Simulation summary

PET-OMAD-S (machine-learned potential) run on Ge3C [P21/m] finished: E_f = 0.79 eV/atom
MACE-MPA-0 (machine-learned potential) run on SrInGa [Pnma] finished: E_f = -0.47 eV/atom
GGA-PBEsol run on CuSrH3 [Pm-3m] finished: E_f = -0.38 eV/atom
vdW-DF-C09 run on Zn2GaAl3O8 [Cm] (remark: doubtful: it includes the strain energy of another functional's geometry) finished: E_f = -2.45 eV/atom
rev-vdW-DF2 run on MoReTe4 [Cm] (remark: doubtful) finished: E_f = -0.04 eV/atom
MACE-MPA-0 (machine-learned potential) run on Sc2BiAlO6 [R3] finished: E_f = -2.86 eV/atom
RPBE run on cubic Laves phase SrPd2 [Fd-3m] finished: E_f = -0.69 eV/atom
MACE-MPA-0 (machine-learned potential) run on rhombohedral GeSe (remark: doubtful: it includes the strain energy of another functional's geometry) finished: E_f = -0.22 eV/atom; vs experimental value: GeSe (Pnma): formation enthalpy -50.3 kJ/mol (298.15 K, fluorine combustion calorimetry)